Calculated properties

formula, symmetry, system, method, remark, "calculated direct gap Eg,dir [eV]", experiment
ordered Hf0.5Zr0.5S2, C2/m, -4.5% uniaxial strain along [010], r2SCAN+D3(BJ), -, 0.855, -
Cl6In2LaNa, R3, -, GW (G0W0@r2SCAN), -, 6.710, -
Cd4Hg3MgTe8, P3m1, -, DFT-LDA, doubtful: the gap is so narrow that the bands may be crossed or inverted, 0.024, -
ordered BeS0.5Se0.5, I-42d, at 8 GPa, HISS, -, 3.958, -
Br5CdClRbY, P1, "+2% uniaxial strain along [001], other dimensions held", HSE06 hybrid DFT, -, 4.658, -
rock-salt magnesium selenide, Fm-3m, at 6 GPa, GLLB-SC, -, 5.102, "MgSe (zincblende, F-43m) at ambient pressure: band gap 4.0 eV"
CaINSr, P-3m1, "-1.5% biaxial strain in the (0001) plane, other dimensions held", AM05, -, 2.117, -
ordered Mg0.5Zn0.5S, P-4m2, -, GLLB-SC, -, 4.574, -